At the harmonic transition-state theory on RPBE//rev-vdW-DF2 level, direct dissociation of CH* to adsorbed C and adsorbed H over Mo(111) shows a log₁₀ of the forward rate constant k$_f$ (s⁻¹) at 200 °C of 6.3, a log₁₀ of the forward rate constant k$_f$ (s⁻¹) at 300 °C of 7.5, a log₁₀ of the forward rate constant k$_f$ (s⁻¹) at 400 °C of 8.4 and a log10 k$_b$ (s⁻¹ per site, unit coverages) at 300 °C of 6.8.
According to harmonic transition-state theory on rev-vdW-DF2, the reaction chd* → cyclo[CH2CHCHCHCHCH]* + H* on Ir(111) (chd: 1,3-cyclohexadiene) (remark: this method missed its lab check on barriers) has a log₁₀ of the forward rate constant k$_f$ (s⁻¹) at 200 °C of 9.2, a log₁₀ of the forward rate constant k$_f$ (s⁻¹) at 300 °C of 9.8, a log₁₀ of the forward rate constant k$_f$ (s⁻¹) at 400 °C of 10.3, a log10 k$_b$ (s⁻¹ per site, unit coverages) at 300 °C of 4.5 and a reactive sticking coefficient at 300 °C (log10) of 0.0.
According to harmonic transition-state theory on optB88-vdW//rev-vdW-DF2, the bond-breaking step that turns adsorbed AlFI$_2$ into adsorbed AlFI plus iodine adatom on Al/Rh-terminated RhAl(110) (remark: the same calculation in rev-vdW-DF2 missed its lab check on barriers; a bond is so stretched that an adsorbate may be little more than its pieces) has a log₁₀ of the forward rate constant k$_f$ (s⁻¹) at 200 °C of 11.0, a log₁₀ of the forward rate constant k$_f$ (s⁻¹) at 300 °C of 11.3 and a log₁₀ of the forward rate constant k$_f$ (s⁻¹) at 400 °C of 11.5.
According to harmonic transition-state theory on RPBE//rev-vdW-DF2, the reaction TiCpCl3* + SiH3* → TiCpCl2* + SiH3Cl* on Si-terminated TiSi(210) (axes b < c < a) has a log10 k$_{fwd}$ (s⁻¹ per site, unit coverages) at 200 °C of 9.9, a log10 k$_{fwd}$ (s⁻¹ per site, unit coverages) at 300 °C of 10.3, a log10 k$_{fwd}$ (s⁻¹ per site, unit coverages) at 400 °C of 10.6 and a log10 k$_b$ (s⁻¹ per site, unit coverages) at 300 °C of 8.4.
According to harmonic transition-state theory on RPBE//rev-vdW-DF2, Ru(0001): cyclo[C(CH$_2$CH$_3$)CH$_2$CH$_2$CH$_2$CH]* → cyclo[C(CH$_2$CH$_3$)CH$_2$CH$_2$CHCH]* + H* (remark: the reactant is unbound in this method, so this means little) has a log₁₀ of the forward rate constant k$_f$ (s⁻¹) at 200 °C of 10.1, a log₁₀ of the forward rate constant k$_f$ (s⁻¹) at 300 °C of 10.6 and a log₁₀ of the forward rate constant k$_f$ (s⁻¹) at 400 °C of 11.0.
According to harmonic transition-state theory on r2SCAN+rVV10//rev-vdW-DF2, the reaction ScHCl$_2$* + H* → ScCl$_2$* + H$_2$* on the Al/Sc-terminated Al$_3$Sc(111) surface (remark: the same calculation in rev-vdW-DF2 missed its lab check on barriers; the saddle is only one stage's, and another may be higher; DFT didn't follow the whole path) has a log10 k$_{fwd}$ (s⁻¹ per site, unit coverages) at 200 °C of 3.5, a log10 k$_{fwd}$ (s⁻¹ per site, unit coverages) at 300 °C of 5.3, a log10 k$_{fwd}$ (s⁻¹ per site, unit coverages) at 400 °C of 6.5 and a log10 k$_b$ (s⁻¹ per site, unit coverages) at 300 °C of 9.8.
According to harmonic transition-state theory on rev-vdW-DF2, PH$_3$* → PH$_2$* + H* on the Al-terminated RuAl(100) surface (remark: this method missed its lab check on barriers; further bonds break past the saddle) has a log₁₀ of the forward rate constant k$_f$ (s⁻¹) at 200 °C of 7.5, a log₁₀ of the forward rate constant k$_f$ (s⁻¹) at 300 °C of 8.6, a log₁₀ of the forward rate constant k$_f$ (s⁻¹) at 400 °C of 9.3, a log10 k$_b$ (s⁻¹ per site, unit coverages) at 300 °C of 3.5 and a reactive sticking coefficient at 300 °C (log10) of -2.0.
At the harmonic transition-state theory on RPBE//rev-vdW-DF2 level, scission of HN(CH$_3$)$_2$* into CH$_3$NHCH$_2$* and H* on the (100) face of the δ phase of Ni$_2$Si terminated by Ni (axes b < a < c) shows a log₁₀ of the forward rate constant k$_f$ (s⁻¹) at 200 °C of 1.4, a log₁₀ of the forward rate constant k$_f$ (s⁻¹) at 300 °C of 3.3, a log₁₀ of the forward rate constant k$_f$ (s⁻¹) at 400 °C of 4.6, a log10 k$_b$ (s⁻¹ per site, unit coverages) at 300 °C of 8.6 and a reactive sticking coefficient at 300 °C (log10) of -7.5.